First-principles data

Within CCSD(T)//ωB97X-D3(BJ), the gas-phase proton-transfer reaction ZrF₄ + H₂O₂ → Zr(OOH)F₃ + HF (remark: the same calculation in ωB97M-V missed its lab check on transition metals' reaction enthalpies) is found to have an enthalpy of reaction at 298 K of 18.6 kJ/mol.
Nb on Al's site in YAG (Y3Al5O12) (Ia-3d) (on the 16a site with 6 O neighbours at a mean 1.92 Å) was studied in r2SCAN, where its nearest-neighbor Nb-O distance (charge state -2) equals 2.14 Å and its Nb displacement from the ideal lattice site, charge state -2 equals 0.27 Å.
Within r2SCAN, interfacial Ru in the Ir(111)/bcc-Ta(110) coincidence-lattice supercell (substituting on the most open Ir site, one solute atom per 0.77 nm², matched at 6:5 surface cells, rotated by 19.5°, Ta strained by 0.8% and -1.3%) (remark: not checked against measurements; an idealized interface, with no sites tried inside the Ta) is found to have a segregation energy relative to a substitutional site in bulk Ir (negative = favorable segregation) of 0.27 eV.
CH₃CH₂CH₂CH₃ on the (101) face of Al/Cu-terminated θ-CuAl₂ was studied in optB88-vdW//rev-vdW-DF2 (remark: the same calculation in rev-vdW-DF2 missed its lab check), where its E_ads (negative if bound) equals -0.43 eV and its formation energy referenced to gas-phase CH₄ and H₂ equals 1.53 eV.
The sulfur–tungsten complex (S_O–W_Hf) in m-hafnia (charge 0, spin 1, on the O site with 3 Hf at a mean 2.08 Å, about C1 symmetry, nucleus: Hf with 6 O at 2.03 to 2.25 Å and 1 S at 2.53 Å, 3.49 Å from the atom with the most spin) was studied in r²SCAN on HSE06 geometries (remark: hardly checked against measurements for such a metal; the isotropic part lacks core polarization), where its A_iso(¹⁷⁷Hf) equals 16.0 MHz and its axial part (A∥ − A_iso)/2 of the ¹⁷⁷Hf hyperfine tensor equals 0.63 MHz.
the reaction SiCl3CH3* → SiCl2CH3* + Cl* on Si/Ti-terminated Ti5Si3(0001) was studied in harmonic transition-state theory on r²SCAN+rVV10//rev-vdW-DF2 (remark: the same calculation in rev-vdW-DF2 missed its lab check on barriers; run without spin, with rev-vdW-DF2's change with spin added; the program warned about an electronic state; no saddle was found on the path), where its log10 of the reverse rate constant in s⁻¹ at 300 °C, per site at unit coverages equals -17.0 and its log10 of the reaction probability per gas-surface collision at 300 °C equals 0.0.
Within RPBE on r²SCAN geometries, Cd on Zr's site in ZrN (Fm-3m) (rich limits set by the pure elements or spontaneous vacancies, ignoring other compounds) (remark: not checked against measurements) is found to have a solution energy of Cd under Zr-rich conditions, relative to bulk Cd of 4.19 eV and a solution energy of Cd under N-rich conditions, relative to bulk Cd of 2.22 eV.
Within r²SCAN with a full core hole, an O atom (neighbours Ga at 1.87 Å (which has 4 O), Ga at 1.90 Å (3 O), Zn at 2.05 Å (4 O); 2.06 Å from the defect) at an O vacancy (charge 0; the missing O was bonded to 2 Ga and 1 Zn; nearest metals Ga at 1.4 Å, Zn at 1.9 Å, Ga at 2.0 Å, Ga at 3.3 Å and Ga at 3.4 Å) in amorphous Ga-Zn-O with Ga:Zn = 1:1 (1 eV broadening, energy scale calibrated to ZnO's measured peak) (remark: such values missed their lab check; a learned potential made the glass) is found to have an O K-edge absorption onset at a cross section of 0.25 Mb of 531.64 eV, an O K-edge absorption centroid position in the 528–548 eV window of 538.52 eV and an energy position E_max of the only O K-edge XAS maximum of 534.7 eV.
Ti on Ga's site next to interstitial O in β-Ga2O3 (C2/m) (charge 0, spin 1/2, on the Ga site with 6 O at a mean 2.00 Å, about C1 symmetry, nucleus: Ti with 7 O at 1.92 to 2.22 Å, part of the defect, 1.93 Å from the atom with the most spin) was studied in DD-PBE0 on HSE06 geometries (remark: transition-metal guests' couplings missed their lab check; this charge is never the stable one), where its ⁴⁷Ti isotropic hyperfine coupling constant equals 5.93 MHz and its ⁴⁷Ti anisotropic hyperfine coupling b (A∥ = a + 2b) equals -0.25 MHz.
Zinc-site nickel (Ni_Zn) in zincblende zinc sulphide (net spin 2 μB at charge 0 and 1 μB at charge -1) was studied in HSE06 (remark: such values missed their lab check), where its emission FWHM at 0 K for electron capture in charge state 0 equals 0.19 eV and its free-to-bound emission linewidth at 0 K (hole capture in charge state -1) equals 0.20 eV.
Within r²SCAN ΔSCF, indium-site bismuth (Bi_In) in indium phosphide (InP) (charge 0, atom: In with 4 P at 2.54 to 2.56 Å, 4.2 Å from the defect) (remark: such values missed their lab check, which had only other elements; one k-point can split like atoms by about 0.3 eV) is found to have an In 3d core-level shift relative to the perfect crystal of -0.02 eV, an In 3d initial-state CLS vs. defect-free bulk of 0.00 eV and a screening contribution to the In 3d binding-energy shift with respect to the pristine crystal of -0.02 eV.
Within HSE06 on r²SCAN geometries, carbon-doped AlSb (F-43m) with a dopant concentration of 5.4×10²⁰ atoms/cm³ (3.12% of the aluminum replaced) (periodic array of neutral dopants, at the undoped r2SCAN+rVV10 lattice, no spin-orbit coupling) (remark: not checked against measurements) is found to have a theoretical majority-spin in-gap impurity band centroid above the valence band edge of 0.66 eV, a theoretical energy of the in-gap impurity band bottom in the majority-spin channel with respect to the valence band edge of 0.27 eV, a theoretical in-gap IB maximum, E_max − E_v (majority spin) of 0.74 eV, a degree of filling of the spin-majority impurity band in the forbidden gap of 100 %, a degree of localisation on C of the majority-spin impurity band in the gap of 16 % and a contribution of the atoms neighboring C to the majority-spin in-gap impurity band of 47 %.
An O atom (bonded to 1 Ga and 3 Zn; 3.13 Å from the defect) at an O vacancy holding one H (charge -1; as H on metal; the missing O was bonded to 1 Ga and 3 Zn; nearest metals Zn at 1.7 Å, Ga at 1.9 Å, Zn at 1.9 Å, Zn at 2.0 Å and Zn at 3.5 Å) in amorphous Ga-Zn-O with Ga:Zn = 1:2 was studied in LAK on r²SCAN geometries (remark: such values missed their lab check; a learned potential made the glass; it may ionize in a larger cell; metals trap two of the electrons, and in HSE06 such forms are almost never as stable as charge +1), where its ¹⁷O quadrupolar coupling constant C_Q equals -2.52 MHz.
Within r2SCAN, an In atom (bonded to 6 O; 3.84 Å from the defect) at an O vacancy (charge 0; the missing O was bonded to 1 In and 2 Ga; nearest metals Ga at 1.5 Å, Ga at 1.7 Å, In at 2.2 Å, Ga at 3.5 Å and Ga at 3.6 Å) in amorphous In-Ga oxide (In:Ga = 1:5) (remark: not checked against measurements; a learned potential made the glass; with the core hole its sign may differ) is found to have an In 1s XPS binding energy shift (initial-state approximation) referenced to the mean of all In sites in the defect-free film of 0.39 eV and an In 1s BE shift (initial state only, same atom, defective minus pristine) of 0.22 eV.
Within HSE06, an O vacancy with added NH near the interface of amorphous Al2O3 on ZnO(11-20) (0.5 Å into the amorphous Al2O3 from interface 1) (remark: one site in one model; a lower structure may be missing; its depth differs with its charge; not checked against measurements) is found to have a NH binding energy (positive = bound) vs. the free radical, charge state +2 before and after of 1.60 eV, a binding energy (bound if positive) w.r.t. the free NH radical, p-type limit with E_F at the VBM of ZnO of 1.60 eV and a binding energy of NH relative to the free radical (positive = bound), Fermi energy at the ZnO gap centre of 1.60 eV.
Within HISS, a regular silicon–oxygen bond near the interface of nitrided SiO₂ on silicon(001) (0.9 Å into the amorphous SiO2 from interface 1, total charge 0, reaction: among the atoms of Si-O + H2O, a step that breaks O-H and forms Si-O and O-H) (remark: one path at one site in one model; a more direct path may be much lower; a higher saddle may be missing; not checked against measurements) is found to have an energy of the transition state with respect to the neutral site plus free H₂O of 2.13 eV.
Within r2SCAN, a Zn atom (bonded to 3 O and 1 H; to 4 O without the defect; 1.75 Å from the defect) at an O vacancy holding one H (charge -1; as H on metal; the missing O was bonded to 1 In, 2 Ga and 1 Zn; nearest metals Zn at 1.9 Å, Ga at 1.9 Å, In at 2.5 Å, Ga at 2.9 Å and Ga at 3.1 Å) in amorphous InGaZnO4 (remark: such values missed their lab check; a learned potential made the glass; it may ionize in a larger cell; metals trap two of the electrons, and in HSE06 such forms are almost never as stable as charge +1; includes a lasting rearrangement of the glass) is found to have a C_Q(⁶⁷Zn) of 23.3 MHz and an EFG tensor asymmetry of 0.40.
Within harmonic transition-state theory on optB88-vdW//rev-vdW-DF2, CH₂CHCH(CH₂)O* → CH₂CCH(CH₂)O* + H* on Ir(100) (remark: the same calculation in rev-vdW-DF2 missed its lab check on barriers) is found to have a log10 k_fwd (s⁻¹) at 200 °C of 8.4, a log10 k_fwd (s⁻¹) at 300 °C of 9.2, a log10 k_fwd (s⁻¹) at 400 °C of 9.9 and a log10 of the reverse rate constant in s⁻¹ at 300 °C, per site at unit coverages of 7.6.
The germanium–oxygen complex (Ge_C–O_C) in carbon (C) (Fd3̄m) (charge +1, spin 1/2, about Cs symmetry, nucleus: O with 2 C at 1.47 Å and 1 Ge at 1.77 Å, part of the defect, 2.09 Å from the atom with the most spin) was studied in PBEsol on HSE06 geometries, where its isotropic ¹⁷O hyperfine constant A_iso equals -241 MHz, its anisotropic ¹⁷O hyperfine coupling constant b (A∥ = a + 2b) equals -10.7 MHz, its eQV_zz/h at the ¹⁷O nucleus equals 9.53 MHz and its atomic spin population (Voronoi partitioning) equals 0.090 electrons.
The etch step (*O)SiF3 + HF(g) → *OH + SiF4(g) (HF breaking the last Si-O back bond, with a neighbouring group of the surface as the proton's relay; once the site has reacted with 2 HF; the site also has a dative bond to *NH2) on non-crystalline Si₂N₂O with functional groups at areal densities of 1.7 nm⁻² (NH₂), 3.4 nm⁻² (OH) and 3.4 nm⁻² (NH) (at the Si that starts bonded to F at 1.64, F at 1.64, F at 1.67, N at 1.74 and O at 1.77 Å, whose 1.77 Å bond breaks, 1.18 nm² cell) was studied in transition-state theory on RPBE//r²SCAN+rVV10 (remark: r2SCAN+rVV10 missed its lab check on barriers; a higher saddle may lie on the way; its edge-sharing tetrahedra may be unusually reactive; one patch of a glass that a learned potential made; one site of one small amorphous model; other bonds change too; the reference surface relaxed to a lower form; the surface is metastable, as it has a lower form), where its log10(r/s⁻¹) for barrier crossing per vacant site from the gas at 1 Torr and 250 °C equals -8.5, its log10(r/s⁻¹) for barrier crossing per vacant site from the gas at 1 Torr and 600 °C equals -4.2, its log10 of the rate constant in s⁻¹ for reaction from the adsorbed state at 25 °C equals -10.8 and its log10 of the rate constant in s⁻¹ for reaction from the adsorbed state at 250 °C equals -0.9.
Within r2SCAN, an In atom (neighbours O at 2.10, 2.14, 2.17, 2.25 and 2.33 Å; H at 1.90 Å; nearest metal In at 3.05 Å; 1.9 Å from the defect) at interstitial H (charge -1; as H on metal; nearest metals In at 1.9 Å, In at 2.0 Å, Zn at 2.3 Å, Zn at 2.8 Å and In at 3.2 Å) in amorphous In-Ga-Zn-O (In:Ga:Zn = 3:1:2) (remark: not checked against measurements; a learned potential made the glass; usually not the lowest form at this charge; without the cell's charged background, about 0.2 eV higher per unit of positive charge; with the core hole its sign may differ) is found to have an In 1s XPS binding energy shift (initial-state approximation) referenced to the mean of all In sites in the defect-free film of 0.13 eV and an In 1s BE shift (initial state only, same atom, defective minus pristine) of -0.12 eV.
the gas-phase dissociation NbCl4(OSiMe3)⁻ → NbCl3(OSiMe3)⁻ + Cl was studied in ωB97M-V//ωB97X-D3(BJ) (remark: not checked against measurements), where its energy change on dissociation at 0 K equals 4.06 eV.
Within DD-r²SCAN, N on O's site in cubic Sc2O3 (Ia-3) (net spin 2 μB at charge +3 and 1 μB at charge +2) (remark: one charge is never the lowest (negative U); such values missed their lab check) is found to have a relaxation energy in charge state +3, from the equilibrium geometry of charge state +2 of 1.39 eV, a Huang-Rhys parameter for charge state +3, from the relaxed geometry of charge state +2 of 24, an effective phonon energy at charge +3, +3/+2 configuration coordinate of 53 meV, a relaxation energy in charge state +2, from the equilibrium geometry of charge state +3 of 1.42 eV, a Huang-Rhys parameter for charge state +2, from the relaxed geometry of charge state +3 of 25 and an effective phonon energy at charge +2, +3/+2 configuration coordinate of 53 meV.
Within HSE06, C on O's site next to Ti on Zr's site in monoclinic ZrO2 (P21/c) (charge +1, spin 1/2, on the O site with 3 Zr at a mean 2.09 Å, about C1 symmetry) (remark: this charge is never the stable one) is found to have a sum of C atomic spin populations of 0.60 electrons, a sum of O atomic spin populations of 0.25 electrons, a sum of Ti atomic spin populations of 0.08 electrons and a sum of Zr atomic spin populations of 0.07 electrons.